Calculated properties

When V_Al–Ge_Al in wurtzite AlN (charge -1, spin 1/2, about Cs symmetry, nucleus: N with 4 Al at 1.89 to 1.91 Å, 2.87 Å from the atom with the most spin) is calculated with HSE06, the isotropic ¹⁴N hyperfine coupling a is 4.17 MHz, the axial ¹⁴N hyperfine coupling b (A∥ = a + 2b) is 2.11 MHz, the quadrupole coupling eQVzz/h of ¹⁴N is 0.10 MHz, the net spin on the atom (in its Voronoi cell) is 0.036 electrons, the net s spin on the atom (in its PAW sphere) is 0.002 electrons and the net p spin on the atom (in its PAW sphere) is 0.026 electrons.